{"formula": "WReS4", "sg": "Cm", "xc": "DFT (LDA)", "average DOS within approximately ±0.2 eV of the Fermi level [states/eV per atom]": 0.423}
{"formula": "petříčekite (copper diselenide)", "case": "(010) facet, thickness t = 9.2 Å", "xc": "DFT-r2SCAN", "average DOS within approximately ±0.2 eV of the Fermi level [states/eV per atom]": 0.472}
{"formula": "AsMnSbTi", "sg": "P3m1", "xc": "DFT-PBE", "average DOS within approximately ±0.2 eV of the Fermi level [states/eV per atom]": 0.689, "Fermi-surface average of vF [10⁵ m/s]": 3.116, "DOS spin polarization near EF [%]": 9.45, "largest local spin magnetic moment μ_spin [Bohr magnetons]": 3.045}
{"formula": "Rh (metallic rhodium)", "case": "slab cut parallel to the (111) plane, ≈9-Å-thick layer", "xc": "WC", "average DOS within approximately ±0.2 eV of the Fermi level [states/eV per atom]": 1.622}
{"formula": "C2Hf5N3(100) slab", "sg": "R-3m", "case": "thickness t = 5.6 Å", "xc": "DFT-PBE", "average DOS within approximately ±0.2 eV of the Fermi level [states/eV per atom]": 0.533}
{"formula": "monteponite (cadmium(II) oxide)", "case": "(001) facet, thickness t = 11.8 Å", "xc": "DFT-PBE", "average DOS within approximately ±0.2 eV of the Fermi level [states/eV per atom]": 0.051}
{"formula": "hafnium zirconium hydride (HfZrH4)", "sg": "C2/m", "case": "(010) facet, thickness t = 3.5 Å", "xc": "r2SCAN+rVV10", "average DOS within approximately ±0.2 eV of the Fermi level [states/eV per atom]": 0.416}
{"formula": "Al2SbAs", "sg": "P4mm", "case": "sheet, 4 layers", "xc": "PBE+D3(BJ)", "average DOS within approximately ±0.2 eV of the Fermi level [states/eV per atom]": 0.096}
{"formula": "VSe2 (vanadium(IV) selenide)", "sg": "P-3m1", "case": "free-standing 2D crystal, 1L", "xc": "optB88-vdW", "average DOS within approximately ±0.2 eV of the Fermi level [states/eV per atom]": 0.605, "DOS spin polarization near EF [%]": -16.31, "largest local spin magnetic moment μ_spin [Bohr magnetons]": 0.502}
{"formula": "TaW2Ge2Si4", "sg": "Cm", "case": "(010) surface, 4.6 Å film", "xc": "DFT-r2SCAN", "average DOS within approximately ±0.2 eV of the Fermi level [states/eV per atom]": 0.514}
{"formula": "TiAg3", "sg": "Pm-3m", "case": "(111) surface, 4.7 Å film", "xc": "DFT-PBEsol", "average DOS within approximately ±0.2 eV of the Fermi level [states/eV per atom]": 1.223, "DOS spin polarization near EF [%]": 50.28, "largest local spin magnetic moment μ_spin [Bohr magnetons]": 0.963}
{"formula": "C40 tantalum digermanide(0001) slab", "case": "thickness t = 9.1 Å", "xc": "rSCAN", "average DOS within approximately ±0.2 eV of the Fermi level [states/eV per atom]": 0.578}
{"formula": "ruthenium nitride (Ru2N)", "sg": "R-3m", "case": "(11-20) facet, thickness t = 6.8 Å", "xc": "DFT-PBEsol", "average DOS within approximately ±0.2 eV of the Fermi level [states/eV per atom]": 1.111}
{"formula": "NbSe2 (niobium(IV) selenide)", "sg": "P6_3/mmc", "case": "free-standing 2D crystal, layer count 4", "xc": "DFT-r2SCAN", "average DOS within approximately ±0.2 eV of the Fermi level [states/eV per atom]": 0.828}
{"formula": "3R-calcium disilicide(10-11) slab", "case": "thickness t = 16.1 Å", "xc": "WC", "average DOS within approximately ±0.2 eV of the Fermi level [states/eV per atom]": 0.361}
{"formula": "Ti-Ag compound Ti2Ag", "sg": "I4/mmm", "case": "(110) facet, thickness t = 4.0 Å", "xc": "DFT-PBE", "average DOS within approximately ±0.2 eV of the Fermi level [states/eV per atom]": 1.482}
{"formula": "Nb-W compound NbW2", "sg": "P-3m1", "case": "(10-10) facet, thickness t = 7.8 Å", "xc": "DFT-PBEsol", "average DOS within approximately ±0.2 eV of the Fermi level [states/eV per atom]": 0.886}
{"formula": "WC-type chromium monocarbide(11-20) slab", "case": "thickness t = 6.7 Å", "xc": "DFT-PBEsol", "remark": "doubtful", "average DOS within approximately ±0.2 eV of the Fermi level [states/eV per atom]": 0.643}
{"formula": "LaBi (lanthanum monobismuthide)", "case": "slab cut parallel to the (001) plane, ≈10-Å-thick layer", "xc": "DFT-PBE", "remark": "doubtful", "average DOS within approximately ±0.2 eV of the Fermi level [states/eV per atom]": 0.101}
{"formula": "hcp elemental silver(0001) slab", "case": "thickness t = 7.1 Å", "xc": "r2SCAN+D3(BJ)", "average DOS within approximately ±0.2 eV of the Fermi level [states/eV per atom]": 0.283}
{"formula": "rock-salt hafnium mononitride(001) slab", "case": "thickness t = 4.5 Å", "xc": "RPBE", "average DOS within approximately ±0.2 eV of the Fermi level [states/eV per atom]": 0.431}
{"formula": "hafnium tantalum carbide (HfTaC2)", "sg": "R-3m", "xc": "DFT-PBEsol", "average DOS within approximately ±0.2 eV of the Fermi level [states/eV per atom]": 0.280, "Fermi-surface average of vF [10⁵ m/s]": 7.472}
{"formula": "hafnium iron silicide (HfFeSi)", "sg": "Pnma", "case": "(010) facet, thickness t = 7.9 Å", "xc": "DFT-r2SCAN", "remark": "doubtful", "average DOS within approximately ±0.2 eV of the Fermi level [states/eV per atom]": 0.844}
{"formula": "GeSi3TiZr(100) slab", "sg": "C2", "case": "thickness t = 6.5 Å", "xc": "DFT-PBE", "average DOS within approximately ±0.2 eV of the Fermi level [states/eV per atom]": 0.595}